Computed values

Compound & Symmetry & System & Functional & Result \\
\hline
Rh2PdSi2 & P4/mbm & neutral C interstitial, 30-atom cell & DFT (PBEsol) & density of states within about 0.4 eV of the Fermi energy 0.329 states/eV per atom \\
Pt$_2$AgSe$_4$ & I4$_1$/amd, #141 & - & MS-PBEl & density of states within about 0.4 eV of the Fermi energy 0.447 states/eV per atom \\
C15 TaV2 & Fd-3m & - & HSE06 hybrid DFT & density of states within about 0.4 eV of the Fermi energy 1.141 states/eV per atom \\
CaRh3O4 & Pm-3n & - & HISS & density of states within about 0.4 eV of the Fermi energy 0.424 states/eV per atom \\
Fe$_2$RhAu & P4/mmm, #123 & - & HSE06 hybrid DFT & density of states within about 0.4 eV of the Fermi energy 0.404 states/eV per atom; DOS spin polarization near E$_F$ -55.49 %; highest spin magnetic moment among all atomic sites 3.429 μB \\
La$_2$ScPt$_2$ & P4/mbm, #127 & Pt-site Co, sublattice concentration 1/12 & HSE06 hybrid DFT & density of states within about 0.4 eV of the Fermi energy 0.794 states/eV per atom \\
CuNiZn2Ge & P2/m & - & r2SCAN meta-GGA & density of states within about 0.4 eV of the Fermi energy 0.267 states/eV per atom \\
L12 Ni$_3$Fe & - & Fe-site Nb, sublattice concentration 1/8 & r2SCAN meta-GGA & density of states within about 0.4 eV of the Fermi energy 0.599 states/eV per atom; DOS spin polarization near E$_F$ -53.00 %; total magnetic moment per cell 37.83 μB; highest spin magnetic moment among all atomic sites 3.304 μB \\
UAs & Pm-3m & Pb substituting for As, 1 in 16 & DFT-LDA & density of states within about 0.4 eV of the Fermi energy 2.576 states/eV per atom; DOS spin polarization near E$_F$ 64.33 %; total magnetic moment per cell 37.02 μB; highest spin magnetic moment among all atomic sites 1.979 μB \\
Mg6CoSn2 & P-62m & Al substituting for Mg (13-fold site), 1 in 18 & r2SCAN+rVV10 & density of states within about 0.4 eV of the Fermi energy 0.399 states/eV per atom \\
CaGaAl2 & Pnma & - & DFT (PBEsol) & density of states within about 0.4 eV of the Fermi energy 0.344 states/eV per atom \\
TiNbSi & P31m, #157 & Ti-site W, sublattice concentration 1/9 & optB88-vdW & density of states within about 0.4 eV of the Fermi energy 0.801 states/eV per atom \\
In5N2PAs2 & Imm2 & - & r2SCAN+D3(BJ) & density of states within about 0.4 eV of the Fermi energy 0.031 states/eV per atom \\
MgRuAs & Pnma, #62 & neutral interstitial N, supercell size: 24 atoms & HSE06 hybrid DFT & density of states within about 0.4 eV of the Fermi energy 0.296 states/eV per atom \\
Ti$_2$Si$_3$ & Fmmm, #69 & Si-site As (site 1 of 2), sublattice concentration 1/18 & optB88-vdW & density of states within about 0.4 eV of the Fermi energy 0.398 states/eV per atom \\
NbV$_2$ & P6$_3$/mmc, #194 & vanadium-site Mn (6-fold site), sublattice concentration 1/24 & HSE06 hybrid DFT & density of states within about 0.4 eV of the Fermi energy 0.610 states/eV per atom \\